At the TM level, the (010) surface of CuIn2Se3Cl (Cm) (10.2 Å film) shows an ionization potential of 5.35 eV.

According to hybrid DFT (HSE06), the (010) surface of Ba1 Bi1 Cu1 Te3 (P2_1/m) (film thickness 8.8 Å) has an ionization potential of 4.86 eV.

At the vdW-DF-cx level, the (11-20) surface of Cd2 Hg1 S1 Se2 (P3m1) (film thickness 6.4 Å) shows an ionization potential of 5.64 eV.

According to DFT (r2SCAN), the (110) surface of La1 P1 Se1 (Pnma) (film thickness 10.3 Å) has an ionization potential of 3.91 eV.